compound  symmetry  case  theory  result
La8Sc7MoO24  P-1  -  HSE06  net moment 0.00 μB per atom
La<sub>3</sub>Ir<sub>2</sub>  R-3  -  r2SCAN  net moment 0.00 μB per atom
Sr<sub>2</sub>PdIn<sub>6</sub>  P-3m1  -  r2SCAN  bulk modulus 49 GPa
K<sub>2</sub>Hf<sub>3</sub>Se<sub>6</sub>  C2/m  (001) face  r2SCAN  work function 1.51 eV